Calculated properties

formula	space group	system	functional	result
HgO	C2/c	-	r²SCAN+D3(BJ)	lattice parameter along the a axis 6.378 Å; lattice parameter b 3.524 Å; unit-cell edge length c 6.606 Å
HgSn₂Pb₃Se₆	P1̄	Sb-on-Pb substitution (site 2 of 2), 1-in-9 replacement	DFT (PBEsol)	lattice parameter along the a axis 4.216 Å; lattice parameter b 8.407 Å; unit-cell edge length c 9.498 Å; mean distance between the dopant and its 6 nearest neighbours 2.907 Å; relative change in volume per atom -0.332 %
In₄NP₃	Amm2	Ru-on-In substitution (next to 4 P), 1-in-16 replacement	r2SCAN meta-GGA	lattice parameter along the a axis 3.984 Å; lattice parameter b 8.050 Å; unit-cell edge length c 11.27 Å; mean distance between the dopant and its 4 nearest neighbours 2.235 Å; relative change in volume per atom -1.641 %
B3 ZnO	-	Br-on-O substitution, 1-in-16 replacement	r2SCAN meta-GGA	lattice parameter along the a axis 4.640 Å; mean distance between the dopant and its 4 nearest neighbours 2.496 Å; relative change in volume per atom 5.203 %